Simulation summary

LAK on r2SCAN geometries predicts that a Ga atom (with a share of the trapped electrons; neighbours O at 1.86, 1.86 and 1.91 Å; nearest metal Ga at 2.40 Å; 1.43 Å from the defect) at an O vacancy (charge 0; the missing O was bonded to 3 Ga; nearest metals Ga at 1.4 Å, Ga at 1.6 Å, Ga at 2.6 Å, Ga at 3.3 Å and Ga at 3.3 Å) in amorphous Ga-Zn oxide (Ga:Zn = 5:1) (remark: such values missed their lab check; a learned potential made the glass; includes a lasting rearrangement of the glass) has a ⁷¹Ga QCC (C_Q) of -26.5 MHz and a quadrupolar asymmetry parameter η<sub>Q</sub> of 0.71. DFT-r2SCAN predicts that a Ga atom (bonded to 4 O; 3.67 Å from the defect) at an O vacancy (charge 0; the missing O was bonded to 2 Ga and 1 Zn; nearest metals Ga at 1.5 Å, Ga at 1.7 Å, Zn at 2.6 Å, Zn at 3.2 Å and Ga at 3.6 Å) in amorphous Ga-Zn oxide (Ga:Zn = 2:1) (remark: such values missed their lab check; a learned potential made the glass) has a ⁷¹Ga QCC (C_Q) of 11.5 MHz and a quadrupolar asymmetry parameter η<sub>Q</sub> of 0.36. HSE06 on r2SCAN geometries predicts that a Ga atom (bonded to 5 O; to 4 O without the defect; 2.92 Å from the defect) at an O vacancy (charge +2; the missing O was bonded to 3 Ga; nearest metals Ga at 2.4 Å, Ga at 2.7 Å, Ga at 2.9 Å, Ga at 3.3 Å and Ga at 3.5 Å) in amorphous phase of In-Ga-Zn-O with 1:4:1 cation stoichiometry (remark: such values missed their lab check; a learned potential made the glass) has a ⁷¹Ga QCC (C_Q) of -33.6 MHz. r2SCAN with semicore states predicts that a Ga atom (bonded to 4 O at 1.83 to 1.91 Å) (the lower in coupling of 2 such) in Ga<sub>2</sub>O<sub>3</sub> in the amorphous state (no defects, quench #5) (remark: such values missed their lab check; a learned potential made the glass) has a ⁷¹Ga QCC (C_Q) of -30.8 MHz. LAK on r2SCAN geometries predicts that a Ga atom (with a share of the trapped electrons; neighbours O at 1.86, 1.97 and 2.11 Å; nearest metal Zn at 2.59 Å; 1.55 Å from the defect) at an O vacancy (charge 0; the missing O was bonded to 2 Ga and 1 Zn; nearest metals Ga at 1.6 Å, Zn at 1.7 Å, Ga at 2.8 Å, Zn at 3.0 Å and Ga at 3.2 Å) in amorphous Ga-Zn oxide (Ga:Zn = 1:1) (remark: such values missed their lab check; a learned potential made the glass) has a ⁷¹Ga QCC (C_Q) of -31.6 MHz and a quadrupolar asymmetry parameter η<sub>Q</sub> of 0.64. LAK on r2SCAN geometries predicts that a Ga atom (bonded to 4 O; 3.23 Å from the defect) at an O vacancy holding one H (charge -1; as H on metal; the missing O was bonded to 1 In and 2 Ga; nearest metals Ga at 1.4 Å, Ga at 1.6 Å, In at 2.4 Å, Ga at 2.9 Å and Ga at 3.4 Å) in amorphous indium-gallium oxide (1:5 In:Ga) (remark: such values missed their lab check; a learned potential made the glass; metals trap two of the electrons, and in HSE06 such forms are almost never as stable as charge +1) has a ⁷¹Ga QCC (C_Q) of -13.9 MHz. LAK on r2SCAN geometries predicts that a Ga atom (bonded to 5 O; 2.52 Å from the defect) at an O vacancy (charge +2; the missing O was bonded to 3 In and 1 Ga; nearest metals In at 2.3 Å, In at 2.3 Å, Ga at 2.5 Å, In at 2.9 Å and Ga at 3.6 Å) in amorphous In-Ga oxide (In:Ga = 1:2) (remark: such values missed their lab check; a learned potential made the glass; includes a lasting rearrangement of the glass; the sign means little, as η is near 1) has a ⁷¹Ga QCC (C_Q) of -11.2 MHz. HSE06 on r2SCAN geometries gives a Ga atom (bonded to 4 O; 2.70 Å from the defect) at an O vacancy holding one H (charge +1; as H on metal; the missing O was bonded to 2 Ga and 1 Zn; nearest metals Ga at 1.6 Å, Zn at 2.6 Å, Ga at 2.7 Å, Ga at 2.9 Å and Ga at 3.1 Å) in amorphous In-Ga-Zn oxide (In:Ga:Zn = 1:2:1) (remark: such values missed their lab check; a learned potential made the glass) a ⁷¹Ga QCC (C_Q) of 29.1 MHz. DFT-r2SCAN gives a Ga atom (with a share of the trapped electrons; neighbours O at 1.81, 1.91 and 1.95 Å; nearest metal In at 2.57 Å; 3.46 Å from the defect) at interstitial H (charge -1; as a hydroxyl; nearest metals Ga at 2.3 Å, Zn at 2.5 Å, Zn at 2.8 Å, Ga at 2.9 Å and In at 2.9 Å) in amorphous phase of In-Ga-Zn-O with 2:3:1 cation stoichiometry (remark: such values missed their lab check; a learned potential made the glass; it may ionize in a larger cell; metals trap two of the electrons, and in HSE06 such forms are almost never as stable as charge +1) a ⁷¹Ga QCC (C_Q) of -26.2 MHz and a quadrupolar asymmetry parameter η<sub>Q</sub> of 0.85. HSE06 on r2SCAN geometries predicts that a Ga atom (bonded to 4 O; 2.77 Å from the defect) at an O vacancy with one H 2.6 Å away (charge -1; as H on metal; the missing O was bonded to 3 In and 1 Ga; the metals nearest to the vacant site are In at 1.7 Å, Ga at 2.2 Å, In at 2.2 Å, Ga at 2.5 Å and Ga at 3.5 Å) in amorphous indium-gallium oxide (2:1 In:Ga) (remark: such values missed their lab check; a learned potential made the glass; metals trap two of the electrons, and in HSE06 such forms are almost never as stable as charge +1; the sign means little, as η is near 1) has a ⁷¹Ga QCC (C_Q) of -15.3 MHz. DFT-r2SCAN predicts that a Ga atom (bonded to 4 O; 3.90 Å from the defect) at an O vacancy (charge +2; the missing O was bonded to 4 In; nearest metals In at 2.0 Å, In at 2.6 Å, In at 2.6 Å, In at 2.7 Å and In at 3.6 Å) in amorphous phase of In-Ga-Zn-O with 4:1:1 cation stoichiometry (remark: such values missed their lab check; a learned potential made the glass; includes a lasting rearrangement of the glass) has a ⁷¹Ga QCC (C_Q) of 7.5 MHz and a quadrupolar asymmetry parameter η<sub>Q</sub> of 0.71. DFT-r2SCAN gives a Ga atom (neighbours O at 1.79, 1.87, 1.87 and 2.00 Å; nearest metal In at 3.01 Å; 2.3 Å from the defect) at an O vacancy (charge +2; the missing O was bonded to 1 In and 3 Ga; nearest metals Ga at 2.2 Å, Ga at 2.3 Å, Ga at 2.3 Å, In at 2.7 Å and Ga at 3.0 Å) in amorphous indium-gallium oxide (1:1 In:Ga) (remark: such values missed their lab check; a learned potential made the glass) a ⁷¹Ga QCC (C_Q) of 35.8 MHz and a quadrupolar asymmetry parameter η<sub>Q</sub> of 0.59.